Calculated properties

monoclinic DyP5 (P21/m), (1 0 -1) surface, top layer 2 P, then DyP2, from the bulk band edges by HSE06 (remark: 4f levels left out) -> electron affinity 5.4 eV
MgZnSe2 (Pna21), Zn on Se's site, site 4a at 0.07 0.62 0.37, in the growth that favours it most by r2SCAN+rVV10 with HSE06 band edges (remark: further charges may be stable) -> formation energy with Fermi level at valence band top (charge +2) 0.03 eV, formation energy with Fermi level at valence band top (charge +1) 1.47 eV, formation energy with Fermi level at valence band top (charge 0) 3.35 eV, formation energy with Fermi level at valence band top (charge -1) 6.01 eV, formation energy with Fermi level at valence band top (charge -2) 9.38 eV
diamond-cubic Ge (Fd-3m), In on Ge's site next to S on Ge's site by HSE06 (remark: a level of In_Ge–S_Ge(-1) may be missing) -> transition level above valence band (0/-1) 0.72 eV, transition level below conduction band (0/-1) 0.03 eV
monoclinic GaAl2P3 (Cc), Co at the Ga position, in the growth that favours it most by r2SCAN with HSE06 band edges (remark: further charges may be stable) -> formation energy with Fermi level in mid gap 1.59 eV
cubic Co2ZrAl (Fm-3m), (1 1 0) surface, top layer Co2ZrAl, then Co2ZrAl by r2SCAN -> work function 4.1 eV
cubic Sc2O3 (Ia-3), Al-N pair (Al_Sc–N_O) by PBE0 -> binding energy (positive if they attract) (Al_Sc(0) + N_O(+4) → Al_Sc–N_O(+4)) 0.87 eV, binding energy (positive if they attract) (Al_Sc(0) + N_O(+2) → Al_Sc–N_O(+2)) 0.65 eV, binding energy (positive if they attract) (Al_Sc(0) + N_O(0) → Al_Sc–N_O(0)) 0.14 eV, binding energy (positive if they attract) (Al_Sc(0) + N_O(-1) → Al_Sc–N_O(-1)) -0.11 eV
o-HfO2 (Pca21), In at the Hf position by PBE0 (remark: the host may rearrange around In_Hf(+1)) -> transition level above valence band (+1/0) 0.85 eV
orthorhombic RbNdMo2O8 (Pbcn), Rb vacancy by r2SCAN with HSE06 band edges (remark: further charges may be stable) -> zero phonon line (electron capture at charge 0) 3.85 eV, relaxation energy (electron capture at charge 0) 1.43 eV, mean phonon energy (electron capture at charge 0) 56 meV, lower bound on the Huang Rhys factor (electron capture at charge 0) 25.4, classical barrier to nonradiative capture (electron capture at charge 0) 1.03 eV, emission peak if radiative (electron capture at charge 0) 2.42 eV
chalcopyrite MgSiAs2, P at the Si position by DD-RSH-CAM (remark: further charges may be stable) -> transition level above valence band (+1/-1) 1.63 eV, transition level below conduction band (+1/-1) 0.30 eV
monoclinic Ag2HgGeTe3S (Cm), (1 1 -1) surface, top layer Te, then Ge and, on the other side, top layer Ag, then Te by r2SCAN+rVV10 -> mean surface energy 0.39 J/m², mean tensile surface stress averaged over directions 0.7 N/m
orthorhombic Cu2GeTe3 (Imm2), neutral Ge vacancy, Ge-rich by r2SCAN+rVV10 -> unrelaxed formation energy 1.18 eV, change of net moment 0.0 μB
cubic GaP, gallium–phosphorus divacancy (V_Ga–V_P) by HSE06 (remark: the host may rearrange around v_Ga–v_P(-4); v_Ga can rearrange into a lower defect; v_P(-3) can rearrange into a lower defect; v_P can rearrange into a lower defect; a lower state of v_P(-3) may be missing) -> binding energy (positive if they attract) (Fermi level at the conduction band's bottom) 0.18 eV